First-principles data

Compound; Space group; System; Functional; Result
Sc6Ru4FeCo; Pmmm; 1/1 SL; r2SCAN; "electronic density of states near the Fermi level (within about 0.4 eV) 0.681 states/eV per atom; spin polarization near the Fermi level -30.70 %; maximum local spin moment 2.716 μ_B"
ordered CoSi0.5Ge0.5; Pm; 4/4 SL; HSE06; electronic density of states near the Fermi level (within about 0.4 eV) 0.283 states/eV per atom
Ag2Zn2InGa; Pm; -; r2SCAN; electronic density of states near the Fermi level (within about 0.4 eV) 0.286 states/eV per atom
CuPtAl3; P2/m; 1/1 SL; HSE06; electronic density of states near the Fermi level (within about 0.4 eV) 0.163 states/eV per atom